First-principles data

An N atom (bonded to 2 N, and to Ni of the surface) of intact adsorbed benzotriazole on bare NiAl(110) (coverage 1.08 per nm²) was studied in r2SCAN+rVV10, where its length of the shortest nitrogen–nitrogen bond equals 1.33 angstrom, its length of the longest nitrogen–nitrogen bond equals 1.35 angstrom, its nitrogen–nickel bond distance to the surface equals 1.91 angstrom and its vertical position with respect to the top non-H surface atom prior to adsorption equals 1.8 angstrom.